DFT results

r²SCAN gives Li2 O3 Pt1 [C2/m] (under uniaxial strain of +2.25% in the [100] direction) a lowest q = 0 optical phonon frequency ν$_{opt}$ (minus sign if imaginary) of 113.0 cm^-1, an ε$_{∞}$ (isotropic average) of 5.072 and a direction-averaged n(0) of 2.252.